DFT results

the reaction CH3C(CH2)C(CH3)CH3* → dmbd* + H* on Ru(0001), dmbd: 2,3-dimethylbutadiene / RPBE//rev-vdW-DF2 / transition-state energy relative to the adsorbed reactant: 0.31 eV
reaction Zn(Me-amd)* → Zn* + Me-amd* on Rh(111), Me-amd: N,N'-dimethylacetamidinate / rev-vdW-DF2 (remark: this method missed its lab check) / transition-state energy relative to the adsorbed reactant: 0.01 eV
H₂* → 2 H* on CO-precovered Ir(111) (5.8 CO/nm²), slab cell with a surface area of 1.03 nm² / rev-vdW-DF2 (remark: this method missed its lab check on clean surfaces' barriers; the saddle is mainly another motion than the bond's breaking) / transition-state energy relative to the adsorbed reactant: 0.13 eV / reverse activation energy relative to the separately adsorbed products: 0.88 eV / E_TS relative to the gas-phase reactant: 0.05 eV
elementary step SiBr₃* + * → SiBr₂* + Br* on Mo(110) / rev-vdW-DF2 (remark: this method missed its lab check; the saddle is mainly another motion than the bond's breaking; further bonds break past the saddle) / transition-state energy relative to the adsorbed reactant: 0.03 eV
SiICH₂CHCH₂* → CH₂CHCH₂* + SiI* on Si-terminated CoSi₂(111) / RPBE//rev-vdW-DF2 / transition-state energy relative to the adsorbed reactant: 1.17 eV